Calculated properties

Ba2SeTe (Pmmn), (010) surface, 13.5 Å film | SCAN+rVV10 | electron affinity (EA): 2.41 eV
ZrMoSi (Pnma), (100) surface, 10.4 Å film | HSE06 | computed band gap Eg: 0.00 eV
Al6CrHf (P4/mmm, tetragonal), neutral chromium on the hafnium site, 32-atom supercell, elemental reference states | LDA (remark: doubtful: it includes the strain energy of another functional's geometry) | energy of formation: 1.85 eV
WPd5Cu4 (P4/mmm), (110) surface, 5.9 Å film | HISS (remark: doubtful) | electronic DOS in a window of about ±0.2 eV centered on the Fermi energy: 0.246 states/eV per atom
Ge3Si5C6 (P1), S substituting for C (site 6 of 6), 1 in 12 | r2SCAN | substitutional energy: 2.26 eV
CaMgIn (Pnma), (001) surface, 17.5 Å film | AM05 | electronic DOS in a window of about ±0.2 eV centered on the Fermi energy: 0.731 states/eV per atom
AgBa2 (P31m, trigonal), palladium substitutional on silver (site 1 of 2), 1-in-9 replacement | r2SCAN | a: 9.110 Å | lattice parameter c: 5.214 Å | mean dopant-site bond length (CN = 9): 3.503 Å | ΔV/V (per-atom volumes): -1.679 %
RbAgPtF6 (P312), neutral Ag interstitial, 27-atom cell | LDA (remark: doubtful: it relaxed to a cell whose proportions differ from the given one's by over 8%) | computed largest spacing between adjacent energy levels near the Fermi level: 1.222 eV | computed occupied-unoccupied gap: 0.000 eV
CrRb2Cl4 (001) (I4/mmm, tetragonal), 7.9 Å thick layer | HSE06 | net spin moment: 0.57 μB/atom
SrPtH4 (Immm), (001) surface, 7.0 Å film | r2SCAN | electron affinity (EA): 3.85 eV
Co4Ta2HfGe2Si2 (Immm, orthorhombic) | N12 | electronic DOS in a window of about ±0.4 eV centered on the Fermi energy: 0.571 states/eV per atom
BiNiO4 (110) (I41md, tetragonal), 7.1 Å thick layer | HSE06 (remark: doubtful: it includes the strain energy of another functional's geometry) | surface energy γ: 0.76 J m-2